Computed values

* gas-phase reaction B(NMe2)(OiPr)2 → B(OiPr)2 + NMe2: ωB97M-V//PBE0-D3(BJ) (remark: not checked against measurements) bond dissociation enthalpy (BDE) at 298 K 480.4 kJ mol⁻¹, ΔGr at 298 K and 1 bar 418 kJ mol⁻¹, ΔGr at 500 K and 1 bar 375 kJ mol⁻¹, ΔGr at 700 K and 1 bar 333 kJ mol⁻¹
* gas-phase reaction WF6(NCMe) → WF6 + MeCN, NCMe: acetonitrile: r²SCAN-D4//PBE0-D3(BJ) (remark: this method missed its lab check; a ligand is only loosely held) bond dissociation enthalpy (BDE) at 298 K 4.7 kJ mol⁻¹
* gas-phase reaction LaCp2Cl → LaCp2 + Cl: ωB97M(2)//PBE0-D3(BJ) (remark: not checked against measurements) bond dissociation enthalpy (BDE) at 298 K 521.0 kJ mol⁻¹
* gas-phase reaction Sc(SiMe3)3 → Sc(SiMe3)2 + SiMe3: CCSD(T)//PBE0-D3(BJ) (remark: not checked against measurements; a large T1 diagnostic) bond dissociation enthalpy (BDE) at 298 K 218.5 kJ mol⁻¹
* gas-phase reaction AgBr → Ag + Br: r²SCAN-D4//PBE0-D3(BJ) bond dissociation enthalpy (BDE) at 298 K 276.6 kJ mol⁻¹
* gas-phase reaction GaF3(NH3) → GaF3 + NH3: r²SCAN-D4//PBE0-D3(BJ) (remark: this method missed its lab check) bond dissociation enthalpy (BDE) at 298 K 155.2 kJ mol⁻¹
* the gas-phase reaction Cr(PF3)3 → Cr(PF3)2 + PF3: ωB97M-V//PBE0-D3(BJ) (remark: this method missed its lab check; a ground state's spin is unsure) bond dissociation enthalpy (BDE) at 298 K 90.1 kJ mol⁻¹, ΔGr at 298 K and 1 bar 44 kJ mol⁻¹, ΔGr at 500 K and 1 bar 9 kJ mol⁻¹, ΔGr at 700 K and 1 bar -25 kJ mol⁻¹
* the gas-phase reaction RuCl2 → RuCl + Cl: CCSD(T)//PBE0-D3(BJ) (remark: not checked against measurements; spin-orbit coupling is treated only roughly; the program warned about an electronic state) bond dissociation enthalpy (BDE) at 298 K 406.6 kJ mol⁻¹
* gas-phase reaction SiF3(OiPr) → SiF2(OiPr) + F: CCSD(T)//PBE0-D3(BJ) bond dissociation enthalpy (BDE) at 298 K 688.3 kJ mol⁻¹
* the gas-phase reaction TiH3 → TiH2 + H: ωB97M-V//PBE0-D3(BJ) (remark: not checked against measurements) bond dissociation enthalpy (BDE) at 298 K 248.4 kJ mol⁻¹, ΔGr at 298 K and 1 bar 216 kJ mol⁻¹, ΔGr at 500 K and 1 bar 193 kJ mol⁻¹, ΔGr at 700 K and 1 bar 170 kJ mol⁻¹
* the gas-phase reaction La(SiH3)Cl2 → LaCl2 + SiH3: r²SCAN-D4//PBE0-D3(BJ) (remark: not checked against measurements) bond dissociation enthalpy (BDE) at 298 K 217.2 kJ mol⁻¹
* gas-phase reaction RuCpH(CO)2 → RuCpH(CO) + CO: ωB97M-V//PBE0-D3(BJ) (remark: this method missed its lab check) bond dissociation enthalpy (BDE) at 298 K 227.3 kJ mol⁻¹, ΔGr at 298 K and 1 bar 178 kJ mol⁻¹, ΔGr at 500 K and 1 bar 145 kJ mol⁻¹, ΔGr at 700 K and 1 bar 111 kJ mol⁻¹
* gas-phase reaction Ga(NMe2)(OiPr)2 → Ga(NMe2)(OiPr) + OiPr: PBE0-D3(BJ) (remark: not checked against measurements) bond dissociation enthalpy (BDE) at 298 K 356.3 kJ mol⁻¹, reaction entropy ΔSr (298 K, 1 bar) 195 J/(mol K)
* gas-phase reaction NiCp2 → NiCp + Cp: PBE0-D3(BJ) (remark: not checked against measurements) bond dissociation enthalpy (BDE) at 298 K 342.6 kJ mol⁻¹, reaction entropy ΔSr (298 K, 1 bar) 205 J/(mol K)
* gas-phase reaction MnCp2 → MnCp + Cp: CCSD(T)//PBE0-D3(BJ) (remark: not checked against measurements; a ground state's spin is unsure) bond dissociation enthalpy (BDE) at 298 K 296.2 kJ mol⁻¹
* gas-phase reaction Mo(NtBu)2I2 → Mo(NtBu)2I + I: r²SCAN-D4//PBE0-D3(BJ) bond dissociation enthalpy (BDE) at 298 K 292.3 kJ mol⁻¹
* gas-phase reaction Cu(nacnac)(NCMe) → Cu(nacnac) + MeCN, NCMe: acetonitrile, nacnac: N,N'-dimethyl-2,4-pentanediiminato: PBE0-D3(BJ) (remark: this method missed its lab check) bond dissociation enthalpy (BDE) at 298 K 86.1 kJ mol⁻¹, reaction entropy ΔSr (298 K, 1 bar) 128 J/(mol K)
* gas-phase reaction TiCl3(dmp) → TiCl3 + dmp, dmp: 3-dimethylaminopropyl: PBE0-D3(BJ) (remark: not checked against measurements) bond dissociation enthalpy (BDE) at 298 K 259.7 kJ mol⁻¹, reaction entropy ΔSr (298 K, 1 bar) 222 J/(mol K)
* gas-phase reaction SiH3(OiPr) → SiH3 + OiPr: ωB97M(2)//PBE0-D3(BJ) (remark: not checked against measurements) bond dissociation enthalpy (BDE) at 298 K 468.6 kJ mol⁻¹
* gas-phase reaction Al(SMe)3 → Al(SMe)2 + SMe: PBE0-D3(BJ) (remark: not checked against measurements) bond dissociation enthalpy (BDE) at 298 K 354.2 kJ mol⁻¹, reaction entropy ΔSr (298 K, 1 bar) 181 J/(mol K)
* gas-phase reaction BiCl2(SMe) → BiCl2 + SMe: PBE0-D3(BJ) (remark: not checked against measurements) bond dissociation enthalpy (BDE) at 298 K 215.9 kJ mol⁻¹, reaction entropy ΔSr (298 K, 1 bar) 164 J/(mol K)
* gas-phase reaction GeCl2(NCMe) → GeCl2 + MeCN, NCMe: acetonitrile: PBE0-D3(BJ) (remark: not checked against measurements) bond dissociation enthalpy (BDE) at 298 K 45.2 kJ mol⁻¹, reaction entropy ΔSr (298 K, 1 bar) 117 J/(mol K)
* gas-phase reaction InF3(NMe3) → InF3 + NMe3: ωB97M(2)//PBE0-D3(BJ) (remark: this method missed its lab check) bond dissociation enthalpy (BDE) at 298 K 167.4 kJ mol⁻¹
* gas-phase reaction PH2I → PH2 + I: CCSD(T)//PBE0-D3(BJ) bond dissociation enthalpy (BDE) at 298 K 205.0 kJ mol⁻¹